Crystal & Space group & Functional & Result \\
\hline
herderite (CaBe(PO$_{4}$)F) & - & r2SCAN & 11 component of the elastic stiffness tensor in Voigt notation 129 GPa; 12 component of the elastic stiffness tensor in Voigt notation 56.1 GPa; 13 component of the elastic stiffness tensor in Voigt notation 51.1 GPa; 22 component of the elastic stiffness tensor in Voigt notation 192 GPa; 23 component of the elastic stiffness tensor in Voigt notation 69.2 GPa; 33 component of the elastic stiffness tensor in Voigt notation 218 GPa \\
Pt$_{3}$Zn & I4/mmm, no. 139 & r2SCAN & ħω_p (intraband, unscreened) 3.81 eV; minimum unscreened plasma energy over polarizations 2.49 eV; localized surface plasmon resonance quality factor −ε$_{1}$/ε$_{2}$ at 633 nm 0.32; solar absorptance α$_{s}$ (opaque) 31 %; T$_{lum}$ (film thickness 10 nm) 14 %; hyperbolic bandwidth 0.00 eV \\
Rb$_{4}$SnO$_{4}$ & P-1, no. 2 & r2SCAN & 24 component of the elastic stiffness tensor in Voigt notation 3.5 GPa; 25 component of the elastic stiffness tensor in Voigt notation 5.0 GPa; 26 component of the elastic stiffness tensor in Voigt notation 1.8 GPa; 34 component of the elastic stiffness tensor in Voigt notation -4.2 GPa; 35 component of the elastic stiffness tensor in Voigt notation 0.4 GPa; 36 component of the elastic stiffness tensor in Voigt notation 2.3 GPa \\
CuP$_{3}$O$_{9}$ & P2$_{1}$2$_{1}$2$_{1}$, no. 19 & r2SCAN & hole eff. mass (a direction) 7.4 m0; effective hole mass along the crystallographic c axis 20 m0; b-axis hole mass m$_{h}$,b 25 m0 \\